Computed values

## K$_{2}$AuH$_{5}$ (potassium gold hydride) [I4mm]
PBEsol results
bulk modulus: 15 GPa

## Ag$_{2}$SiTe$_{3}$ [Cmc2$_{1}$]
PBEsol results
bulk modulus: 49 GPa

## Tl$_{4}$As$_{3}$Bi [P-43m]
PBEsol results
bulk modulus: 41 GPa

## Ta$_{4}$GeP$_{3}$ [C2]
PBEsol results
bulk modulus: 207 GPa

## TiWAlC [P-3m1]
PBEsol results
bulk modulus: 173 GPa

## La$_{2}$CdSiO$_{6}$ [R-3]
PBEsol results
bulk modulus: 160 GPa

## Ga$_{3}$InP$_{2}$Sb$_{2}$ [Amm2]
SevenNet-0 (machine-learned potential) results
bulk modulus: 47 GPa

## strontium disilicide (SrSi$_{2}$) [P-3m1]
r2SCAN results
bulk modulus: 60 GPa
experiment: SrSi2 (SrSi2 type, P4332): bulk modulus = 50.3 GPa

## La$_{2}$YCu$_{3}$O$_{6}$ (lanthanum yttrium copper oxide) [C2/m]
SevenNet-0+D3(BJ) (machine-learned potential) results
bulk modulus: 107 GPa

## NiPt$_{2}$Se$_{6}$ (nickel platinum selenide) [R-3]
rVV10 results
bulk modulus: 59 GPa

## SnSiGe$_{5}$C [Cm]
PBEsol results
bulk modulus: 78 GPa

## Ga$_{3}$CuP$_{2}$Se$_{2}$ [P-4m2]
LDA results
bulk modulus: 86 GPa

## MnGaAl$_{2}$ intermetallic [I4/mmm]
PBEsol results
bulk modulus: 118 GPa

## BTeF [Amm2]
PBEsol+D3(BJ) results
remark: doubtful: it relaxed to a cell whose proportions differ from the given one's by over 8%
bulk modulus: 16 GPa

## ScAuAg intermetallic [I4mm]
PET-OMat-S (machine-learned potential) results
bulk modulus: 101 GPa

## TiAlCo$_{4}$ intermetallic [F-43m]
MACE-MPA-0 (machine-learned potential) results
bulk modulus: 193 GPa

## Pd$_{3}$InSnSe$_{2}$ (palladium indium tin selenide) [R-3m]
PET-OMat-S (machine-learned potential) results
bulk modulus: 69 GPa

## TaBTe [R-3m]
HSE06+D3(BJ) results
bulk modulus: 114 GPa

## Ca2Pt3Zn [R-3m]
PBEsol results
bulk modulus: 127 GPa

## KBiNb2O6 [P4mm]
PBEsol results
bulk modulus: 154 GPa

## Hf$_{4}$ZnGaN$_{2}$ (hafnium zinc gallium nitride) [P-6m2]
SevenNet-0 (machine-learned potential) results
bulk modulus: 139 GPa

## MgInAlSe$_{4}$ (magnesium indium aluminum selenide) [I-4]
PET-MAD-S 1.6 (machine-learned potential) results
bulk modulus: 34 GPa

## Li3Cl2At [Imm2]
HISS results
bulk modulus: 21 GPa

## Ge$_{3}$TiO$_{8}$ [P2/m]
PET-OMAD-S (machine-learned potential) results
bulk modulus: 224 GPa